Simulation summary

BiSbN2F2, 2D sheet by DFT (PBEsol) => conduction band minimum below the vacuum level 4.53 eV